Simulation summary

Compound & Case & Theory & Remark & Binding energy, positive = bound, referenced to 2 separate F interstitial atoms 3.7 Å into the amorphous Al₂O₃, at EF = EV(a-InGaZn₄O₇) [eV] & F binding energy, positive when bound, referenced to 2 separate F_i 3.7 Å into a-Al₂O₃, EF at mid-gap of a-InGaZn₄O₇ [eV] & BE (positive if bound) vs. 2 separate interstitial F 3.7 Å into a-Al₂O₃, EF set at the a-InGaZn₄O₇ CBM [eV] \\
\hline
an O vacancy with added 2 F near the interface of amorphous Al2O3 on amorphous InGaZn4O7 & 0.1 Å into the amorphous Al2O3 from interface 1 & DFT-r2SCAN & one site in one model; a nearby site is lower; a lower state of another sort isn't counted; a lower structure may be missing; not checked against measurements & 3.20 & 3.20 & 3.20 \\